Simulation summary

compound & symmetry & method & maximum magnetic moment on an individual atom [μ_B] & saturation magnetisation μ_0M_s [T] & energy gain of the FM state over the most stable alternative spin configuration [meV per magnetic atom] \\
\hline
LiGdO2 & Cmc21 & r²SCAN & 6.87 & 0.00 & -3 \\